| formula | case | method | remark | d_min(Ni–Al) [Å] | longest Ni-Al bond distance [Å] | smallest bond length d(Ni–Ni) [Å] | upper end of the Ni–Ni bond-length range [Å] | interatomic distance of the Ni-W bond (substrate to adsorbate) [Å] |
|---|---|---|---|---|---|---|---|---|
| clean NiAl(110) | surface Ni atom (bonded to 6 Al and 4 Ni, and to W of the adsorbate; 0.1 Å below the adsorbate-free surface's top heavy atom) beside reacted W(CO)6 (split into C5O5W (on Al and Ni) and CO (on Ni)), adsorption density 1.08 nm⁻² | r2SCAN+rVV10 | other products may be lower | 2.40 | 2.51 | 2.80 | 2.92 | 2.87 |